[rev-vdW-DF2] N (P21), external pressure of 4 GPa: volume = 14.4 Å³ per atom
[DFT-PBEsol] Sr2CuPBi (P21/m) (remark: without LO-TO splitting): top optical phonon = 377 cm⁻¹
[r2SCAN+rVV10] alpha-SnSe (Pnma), +4.5% shear strain between [100] and [001]: mean distance to the nearest neighbour = 2.753 Å, shortest distance from Sn to its first shell of neighbours = 2.746 Å, longest distance from Sn to its first shell of neighbours = 2.779 Å
[BEEF-vdW] AsNpTe (P4/nmm), +2% strain applied along the [001] axis: net moment = 1.22 μB per atom
[DFT (LDA)] S3W (Pbcn), external pressure of 0.5 GPa: calculated smallest direct gap = 0.817 eV
[MS-PBEl] Na2LiFeH6 (P-3m1), spins parallel: volume = 11.2 Å³ per atom
[DFT-r2SCAN] AlNb2 (I4/mmm): elastic constant C13 = 110.7 GPa, elastic constant C33 = 228.4 GPa, elastic constant C44 = 34.24 GPa, Poisson's ratio (Hill average) = 0.361, longitudinal speed of sound in a polycrystal = 5.710 km/s, transverse speed of sound in a polycrystal = 2.666 km/s
[SCAN+rVV10] AgS2Te (Pmn21), (010) in-plane biaxial strain of +2% (remark: doubtful: the average over energy may be far from the value at the Fermi level itself, and can even change the other way): density of states within about 0.2 eV of the Fermi level = 0.177 states/eV per atom